Calculated properties

Within rVV10, a sheet of CoSeS in P3m1 (2 layers) is found to have a cleavage energy of 0.7 J m⁻².
A freestanding sheet of monoclinic Bi$_2$STeI$_2$ in No. 6 (3 layers thick) was studied in r2SCAN+D3(BJ), where its cleavage energy equals 0.2 J m⁻².
Within rVV10, a freestanding sheet of monoclinic Ga$_3$SeS$_2$ in No. 8 (1 ML) is found to have a cleavage energy of 0.3 J m⁻².
Within r2SCAN+rVV10, a freestanding sheet of rhombohedral CrSb$_3$S$_8$ in No. 166 (1 ML) is found to have a cleavage energy of 0.3 J m⁻².
Within r2SCAN+D3(BJ), a freestanding sheet of monoclinic Hf$_2$ZrS$_4$Se$_2$ in No. 5 (2 layers thick) is found to have a cleavage energy of 0.3 J m⁻².
A freestanding sheet of monoclinic Pt$_3$Se$_4$Te$_2$ in No. 8 (1 ML) was studied in rVV10, where its cleavage energy equals 0.6 J m⁻².
A sheet of Hf2SnSe6 in P-31m (2 layers) was studied in r2SCAN+rVV10+SOC, where its cleavage energy equals 0.3 J m⁻².
A freestanding sheet of monoclinic PtS$_2$Cl$_2$ in No. 12 (4 layers thick) was studied in rVV10, where its cleavage energy equals 0.4 J m⁻².
A sheet of TiSn2S2Se4 in C2/m (1 layer) was studied in r2SCAN+D3(BJ), where its cleavage energy equals 0.3 J m⁻².
Within r2SCAN+D3(BJ), a sheet of GaAlSe3 in Cmc21 (1 layer) is found to have a cleavage energy of 0.3 J m⁻².
Within r2SCAN+D3(BJ)-ATM, a sheet of USeO5 in P21/m (2 layers) is found to have a cleavage energy of 0.4 J m⁻².
Within PET-OMat-S+D3(BJ) (machine-learned potential), a freestanding sheet of monoclinic TiSnS$_3$Se in No. 6 (2 layers thick) is found to have a cleavage energy of 0.4 J m⁻².
A freestanding sheet of monoclinic W$_2$Mo$_3$S$_6$Se$_4$ in No. 8 (2 layers thick) was studied in rVV10, where its cleavage energy equals 0.5 J m⁻².
Within rVV10, a sheet of Mn2NiO8 in P-3 (3 layers) is found to have a cleavage energy of 0.3 J m⁻².
A freestanding sheet of trigonal InSnSe$_3$ in No. 162 (1 ML) was studied in rVV10, where its cleavage energy equals 0.3 J m⁻².
Within rVV10, a sheet of CoO8Cl2 in R-3 (2 layers) is found to have a cleavage energy of 0.2 J m⁻².
Within SCAN+rVV10, a freestanding sheet of monoclinic TlHCl$_2$ in No. 11 (3 layers thick) is found to have a cleavage energy of 0.1 J m⁻².
A freestanding sheet of trigonal AlSCl in No. 156 (3 layers thick) was studied in vdW-DF-C09, where its cleavage energy equals 0.5 J m⁻².
A freestanding sheet of trigonal Zr$_3$S$_5$Te in No. 157 (1 ML) was studied in r2SCAN+D3(BJ), where its cleavage energy equals 0.3 J m⁻².
A freestanding sheet of monoclinic AsSeCl in No. 11 (2 layers thick) was studied in HSE06+D3, where its cleavage energy equals 0.2 J m⁻².
Within BEEF-vdW, a freestanding sheet of trigonal Sc$_4$C$_2$F$_3$ in No. 164 (1 ML) is found to have a cleavage energy of 0.2 J m⁻².
Within rVV10, a freestanding sheet of monoclinic Tl$_2$HfSe$_3$ in No. 11 (1 ML) is found to have a cleavage energy of 0.6 J m⁻².
Within r2SCAN+rVV10, a freestanding sheet of trigonal Fe$_2$Te in No. 164 (2 layers thick) (remark: doubtful) is found to have a cleavage energy of 0.4 J m⁻².
A freestanding sheet of monoclinic PbSnS$_2$ in No. 14 (1 ML) was studied in rVV10, where its cleavage energy equals 0.6 J m⁻².